Q: What does EAM (force field) give for Fe$_{3}$MoAl$_{2}$ in P3m1?
A: The bulk modulus is 126 GPa.

Q: What does MACE-MPA-0 (machine-learned potential) give for B$_{4}$N$_{2}$AsP in Pm?
A: The bulk modulus is 188 GPa.

Task: estimate the PET-OMAD-S (machine-learned potential) result for Hg$_{3}$CdS$_{2}$Se$_{2}$ in Cmm2.
Answer: bulk modulus 54 GPa

Task: estimate the PBEsol result for MgTiIr2 in Fm-3m.
Answer: bulk modulus 216 GPa

Task: estimate the PBEsol result for SrPdAu$_{4}$ in P$\bar{6}$m2.
Answer: bulk modulus 119 GPa

Q: What does PET-OMAD-S (machine-learned potential) give for Ga$_{2}$Al$_{2}$BSb$_{5}$ in R3m?
A: The bulk modulus is 55 GPa.

Task: estimate the PET-OMAD-S (machine-learned potential) result for InGaBi$_{2}$ in P3m1.
Answer: bulk modulus 36 GPa

Task: estimate the MACE-MPA-0 (machine-learned potential) result for Sr3Mg2CoO6 in C2.
Answer: bulk modulus 82 GPa

Q: What does r²SCAN give for Rb$_{3}$ZnF$_{6}$ in P$\bar{1}$?
A: The bulk modulus is 36 GPa.

Task: estimate the PBEsol result for Zn3STe2 in Cmc21.
Answer: bulk modulus 58 GPa

Q: What does PBEsol give for MoTiSiGe$_{3}$ in C2?
A: The bulk modulus is 156 GPa.

Task: estimate the PET-OMAD-S (machine-learned potential) result for YCuZn in Cmcm.
Answer: bulk modulus 82 GPa